bare W(110) versus amorphous Si<sub>3</sub>N<sub>4</sub> with 4.3 NH<sub>2</sub> and 4.3 NH per nm², initial uptake of Mo(CO)6 after the inhibitor 1,3-dimethylimidazol-2-ylidene (100 Pa; a layer with a one-molecule gap in each cell wherever it stays), precursor partial pressure 10 Pa / transition-state theory on r²SCAN+rVV10 (no better than guessing on published processes) (remark: this method missed its lab check on sticking probabilities; first steps on ideal surfaces, not a film's selectivity; one patch of a glass that a learned potential made; the slab has a lower form; this approach missed its lab check on selectivity; uptake on W(110) may be too high) / log10 of the uptake rate ratio of W(110) to Si<sub>3</sub>N<sub>4</sub> at 150 °C 11.8 / log10 of the uptake rate ratio of W(110) to Si<sub>3</sub>N<sub>4</sub> at 250 °C 10.3 / log10 of the uptake rate ratio of W(110) to Si<sub>3</sub>N<sub>4</sub> at 350 °C 9.3